DFT results

bare Au(111), ordered monolayer of the phosphonic acid C6H7O3P (R-PO(OH)2 → RPO3H* + ½ H2, R = phenyl), 4.58 molecules per nm², 2 per cell by optB88-vdW on rev-vdW-DF2 geometries (remark: this kind of calculation missed its lab check; such changes were mostly too negative; noisy by about 0.05 eV; without the herringbone reconstruction) => change in work function after coating (Δφ) -1.21 eV
clean monoclinic HfO₂(001), ordered monolayer of the thiol C18H38S (R-SH → RS* + H*, R = octadecyl, H* on a surface anion), 2.53 molecules per nm², 2 per cell by BEEF-vdW on rev-vdW-DF2 geometries (remark: this kind of calculation missed its lab check; such changes were mostly too negative; includes a rearrangement of the surface) => change in work function after coating, taken as the vacuum-level step with band bending neglected -0.53 eV
bare Ag(111), ordered monolayer of the phosphonic acid C12H27O3P (R-PO(OH)2 → RPO3H* + ½ H2, R = dodecyl), 3.47 molecules per nm², 1 per cell by optB88-vdW on rev-vdW-DF2 geometries (remark: this kind of calculation missed its lab check; such changes were mostly too negative; noisy by about 0.05 eV) => change in work function after coating (Δφ) -0.57 eV
clean Cu(100), ordered monolayer of the carboxylic acid C19H38O2 (R-COOH → RCOO* + ½ H2, R = octadecyl), 3.94 molecules per nm², 1 per cell by r²SCAN+rVV10 on rev-vdW-DF2 geometries (remark: this kind of calculation missed its lab check; such changes were mostly too negative) => change in work function after coating (Δφ) -0.90 eV
β-Si3N4(0001) with 6.0 OH and 6.0 NH per nm², ordered monolayer of the silanetriol C18H40O3Si (O-H* + R-Si(OH)3 → O-Si(OH)2R* + H2O, R = octadecyl), 2 molecules per nm², 1 per cell by optB88-vdW on rev-vdW-DF2 geometries (remark: this kind of calculation missed its lab check; such changes were mostly too negative; the silanes aren't cross-linked) => change in work function after coating, taken as the vacuum-level step with band bending neglected -1.41 eV
bare α-Al2O3(0001), ordered monolayer of the amine C4H11N (R-NH2 → RNH2*, R = butyl), 2.56 molecules per nm², 1 per cell by optB88-vdW on rev-vdW-DF2 geometries (remark: this kind of calculation missed its lab check; such changes were mostly too negative) => change in work function after coating, taken as the vacuum-level step with band bending neglected -1.52 eV
clean Ru(0001), ordered monolayer of the alcohol C12H26O (R-OH → RO* + ½ H2, R = dodecyl), 5.29 molecules per nm², 1 per cell by rev-vdW-DF2 (remark: this kind of calculation missed its lab check; such changes were mostly too negative) => change in work function after coating (Δφ) -2.20 eV
α-cristobalite SiO₂(101) surface with 4.9 single silanol groups per nm², ordered monolayer of the silanetriol C4H12O3Si (O-H* + R-Si(OH)3 → O-Si(OH)2R* + H2O, R = butyl), 4.9 molecules per nm², 2 per cell by r²SCAN+rVV10 on rev-vdW-DF2 geometries (remark: this kind of calculation missed its lab check; such changes were mostly too negative; the silanes aren't cross-linked) => change in work function after coating, taken as the vacuum-level step with band bending neglected -0.13 eV
clean W(110), ordered monolayer of the phosphonic acid C18H39O3P (R-PO(OH)2 → RPO3* + H2, R = octadecyl), 4.72 molecules per nm², 1 per cell by BEEF-vdW on rev-vdW-DF2 geometries (remark: this kind of calculation missed its lab check; such changes were mostly too negative) => change in work function after coating (Δφ) -1.58 eV
clean Mo(110), ordered monolayer of the carboxylic acid C11H5F17O2 (R-COOH → RCOO* + ½ H2, R = 1H,1H,2H,2H-perfluorodecyl), 3.58 molecules per nm², 1 per cell by r²SCAN+rVV10 on rev-vdW-DF2 geometries (remark: this kind of calculation missed its lab check; such changes were mostly too negative; a carboxylate has bent over, and binds through its carbon too) => change in work function after coating (Δφ) 0.70 eV
(2×1)-reconstructed Si(100) surface with each dimer atom capped by a single H, ordered monolayer of the alkene C8H8 (Si-H* + R-CH=CH2 → Si-CH2CH2R*, R = phenyl), 3.38 molecules per nm², 2 per cell by r²SCAN+rVV10 on rev-vdW-DF2 geometries (remark: this kind of calculation missed its lab check; such changes were mostly too negative) => change in work function after coating, taken as the vacuum-level step with band bending neglected -0.47 eV
pristine AlN(10-10), ordered monolayer of the thiol C18H38S (R-SH → RS* + H*, R = octadecyl, H* on a surface anion), 2.59 molecules per nm², 2 per cell by r²SCAN+rVV10 on rev-vdW-DF2 geometries (remark: this kind of calculation missed its lab check; such changes were mostly too negative) => change in work function after coating, taken as the vacuum-level step with band bending neglected -0.67 eV
bare anatase TiO2(101), ordered monolayer of the thiol C18H38S (R-SH → RS* + H*, R = octadecyl, H* on a surface anion), 3.45 molecules per nm², 2 per cell by BEEF-vdW on rev-vdW-DF2 geometries (remark: this kind of calculation missed its lab check; such changes were mostly too negative; protons moved, so the layer isn't quite the equation's product) => change in work function after coating, taken as the vacuum-level step with band bending neglected -1.70 eV
pristine Cu₂O(111), ordered monolayer of the alcohol C4H10O (R-OH → RO* + H*, R = butyl, H* on a surface anion), 4.84 molecules per nm², 3 per cell by r²SCAN+rVV10 on rev-vdW-DF2 geometries (remark: this kind of calculation missed its lab check; such changes were mostly too negative; a non-stoichiometric surface may be more stable; not every molecule is bonded to the surface; protons moved, so the layer isn't quite the equation's product; includes a rearrangement of the surface) => change in work function after coating, taken as the vacuum-level step with band bending neglected -1.70 eV
clean monoclinic ZrO₂(-111), ordered monolayer of the carboxylic acid C19H38O2 (R-COOH → RCOO* + H*, R = octadecyl, H* on a surface anion), 2.25 molecules per nm², 1 per cell by optB88-vdW on rev-vdW-DF2 geometries (remark: this kind of calculation missed its lab check; such changes were mostly too negative) => change in work function after coating, taken as the vacuum-level step with band bending neglected -1.21 eV
bare Co(0001), ordered monolayer of the thiol C4H10S (R-SH → RS* + ½ H2, R = butyl), 4.76 molecules per nm², 1 per cell by optB88-vdW on rev-vdW-DF2 geometries (remark: this kind of calculation missed its lab check; such changes were mostly too negative; noisy by about 0.05 eV) => change in work function after coating (Δφ) -1.84 eV